CH$_3$CH(CH$_3$)OH* → CH$_3$CH(CH$_2$)OH* + H* on Ru(0001) with 3.1 nm⁻² of preadsorbed N,N'-dimethylacetamidinate, 1.59 nm² cell, Me-amd: N,N'-dimethylacetamidinate | rev-vdW-DF2 (remark: this method missed its lab check on clean surfaces' barriers; the barrier may be too high, as the path starts above the reactants' lowest state; it binds differently on the clean surface; the clean surface's cell may differ in width) | ΔE$_{TS}$ relative to the clean surface (gas-phase reference for both): 1.18 eV